{"compound": "an O vacancy with added H near the interface of amorphous Al2O3 on amorphous SiO2", "system": "0.5 Å into the amorphous Al2O3 from interface 2", "method": "hybrid DFT (HSE06)", "remark": "one site in one model; the passivant doesn't stay bonded at the defect; this method missed its lab check", "isotropic Al-27 hyperfine coupling of the atom with the most spin (charge state +2) [MHz]": 988.7}
{"compound": "an As vacancy near the interface of pseudomorphic In0.5Al0.5As on In0.5Ga0.5As(001)", "system": "2.2 Å into the In0.5Al0.5As from interface 1, at a site bonded to 2 Al + 2 In", "method": "hybrid DFT (HSE06)", "remark": "one site in one model; this method missed its lab check", "isotropic Al-27 hyperfine coupling of the atom with the most spin (charge state 0) [MHz]": 461.3}